Computed values

PtAu₂ [P3̄m1, #164], (112̄0) facet, 5.7 Å slab | PET-OMAD-S (machine-learned potential) | surface energy σ: 1.56 J/m²
Sc₂CuGe₂ [C2/m, #12], (010) facet, 6.0 Å slab | DFT-PBEsol | surface energy σ: 1.72 J/m²
Sc₂As [P4/nmm, #129], (001) facet, 7.4 Å slab | DFT-HSE06 (remark: doubtful: it includes the strain energy of another functional's geometry) | surface energy σ: 1.16 J/m²
La2WN4 [Fddd], (010) surface, 10.6 Å film | DFT-PBEsol | surface energy σ: 1.33 J/m²
Na₂ZnPH [P2₁/m, #11], (010) facet, 9.9 Å slab | PET-MAD-S 1.6 (machine-learned potential) | surface energy σ: 0.59 J/m²
YPt₂In [P2₁/m, #11], (010) facet, 10.9 Å slab | PET-MAD-S 1.6 (machine-learned potential) | surface energy σ: 1.36 J/m²
SrMgLaIn [F4̄3m, #216], (110) facet, 11.2 Å slab | PET-OMAD-S (machine-learned potential) | surface energy σ: 0.54 J/m²
YSc2Pd4Zn [R-3m], (11-20) surface, 6.8 Å film | DFT-PBEsol | surface energy σ: 1.28 J/m²
MgEr₂ [I4/mmm, #139], (001) facet, 6.6 Å slab | PBEsol+U (remark: doubtful) | surface energy σ: 1.50 J/m²
Mn₂GeO₄ (manganese(II) orthogermanate) [Pbam, #55], (010) facet, 4.6 Å slab | r²SCAN+rVV10 (remark: not the ground state) | surface energy σ: 1.40 J/m²
Ba4Sr2Ca3 [C2/m], (010) surface, 7.0 Å film | DFT-PBEsol | surface energy σ: 0.42 J/m²
Ni₃Si₄ [R3̄m, #166], (101̄1) facet, 9.3 Å slab | DFT-r2SCAN | surface energy σ: 1.54 J/m²
Zr2N2Se [P63/mmc], (10-11) surface, 12.2 Å film | PET-OMat-S (machine-learned potential) | surface energy σ: 1.59 J/m²
Fe5Co3PdNi [P4mm], (110) surface, 3.8 Å film | DFT-HSE06 (remark: doubtful: it includes the strain energy of another functional's geometry) | surface energy σ: 2.14 J/m²
ThPt₂ [I4/mmm, #139], (100) facet, 8.3 Å slab | PET-OMat-S (machine-learned potential) | surface energy σ: 1.40 J/m²
Mg₆RhAg [I4/mmm, #139], (100) facet, 9.1 Å slab | DFT-HSE06 (remark: doubtful: it includes the strain energy of another functional's geometry) | surface energy σ: 0.94 J/m²